Simulation summary

At the r2SCAN+rVV10 level, the band of the rock of CH3 bonded to Al (the lower in wavenumber of 2 such; 2 modes per cell) at the reacting site after the step Hf-O-H* + AlMe3 → Hf-O-AlMe2* + CH4 (earlier: HfCl4 binds at O-H and loses Cl as HCl, then H2O replaces the grafted group's Cl with OH, releasing HCl (three times)) on α-cristobalite SiO2(101) with 4.9 single silanols per nm² (1.6 nm² cell) (remark: such values missed their lab check in r2SCAN+rVV10; the product may have lower forms) shows an intensity-weighted mean harmonic frequency of 607 1/cm and a harmonic freq. (deuterated, H → D) of 466 1/cm.
According to r2SCAN+rVV10, the band of the antisymmetric Ge-H stretch of GeH3 bonded to Si (one mode per cell) at the reacting site after the step GeH4(g) → GeH3* + H* (at the two atoms of one dimer (bare Si and bare Sn)) on clean 2×1-reconstructed Si(001) surface (2.4 nm² cell) (remark: the product may have lower forms) has a harmonic frequency of 2148 1/cm, a band position with Morse anharmonic correction of 2071 1/cm and a harmonic freq. (deuterated, H → D) of 1532 1/cm.